According to PET-OMat-S (machine-learned potential), the (110) rutile MgF₂ surface (13.1 Å thick) has a surface energy γ of 0.6 J/m^2.

At the PBE+D3(BJ) level, the (0001) surface of hcp Ag (P63/mmc) (11.7 Å film) (remark: doubtful: it includes the strain energy of another functional's geometry) shows a surface energy γ of 1.4 J/m^2. When Ag (Fm-3m) is measured, the mean surface energy is 1.14 J/m² (crystal-vapor).

At the PBE level, the (112̄0) SnGe₄C surface (P3m1) (5.8 Å thick) shows a surface energy γ of 0.2 J/m^2.

At the PET-OMAD-S (machine-learned potential) level, the (100) surface of W5Mo2 (Fmmm) (7.9 Å film) shows a surface energy γ of 4.1 J/m^2.

According to MACE-MPA-0 (machine-learned potential), the (010) surface of ScNbSi2 (Pmc21) (5.2 Å film) has a surface energy γ of 1.8 J/m^2.

According to PBEsol, the (100) NiCu₆ surface (C2/m) (12.6 Å thick) (remark: doubtful: it includes the strain energy of another functional's geometry) has a surface energy γ of 1.9 J/m^2.

According to PET-OMat-S (machine-learned potential), the (110) HfTiSi₄ surface (F222) (8.5 Å thick) has a surface energy γ of 1.9 J/m^2.

According to LDA, the (112̄0) TiAlN₂ surface (P3m1) (6.3 Å thick) (remark: doubtful: it includes the strain energy of another functional's geometry) has a surface energy γ of 1.9 J/m^2.

According to MACE-MPA-0 (machine-learned potential), the (010) surface of LiZrNbCu (Pmm2) (19.5 Å film) has a surface energy γ of 1.2 J/m^2.

According to MACE-MPA-0 (machine-learned potential), the (010) RuMnO₄ surface (Cmmm) (6.4 Å thick) has a surface energy γ of 0.3 J/m^2.

According to PBE, the (101) tetragonal BaFe₂As₂ surface (7.6 Å thick) (remark: doubtful) has a surface energy γ of 1.1 J/m^2.

According to SevenNet-0 (machine-learned potential), the (112̄0) MnFeCo surface (P3m1) (4.8 Å thick) has a surface energy γ of 2.4 J/m^2.

According to PET-OMat-S (machine-learned potential), the (001) surface of CaBi2 (Cmcm) (9.1 Å film) has a surface energy γ of 0.4 J/m^2.

At the PBE level, the (111) surface of L12 PdNi3 (Pm-3m) (4.2 Å film) shows a surface energy γ of 1.6 J/m^2.

At the PBE level, the (111) Pd₃Li surface (Pm3̄m) (4.5 Å thick) shows a surface energy γ of 1.2 J/m^2.

According to vdW-DF2, the (010) SnGeO₄ surface (Cmmm) (13.3 Å thick) (remark: doubtful: it includes the strain energy of another functional's geometry) has a surface energy γ of 0.9 J/m^2.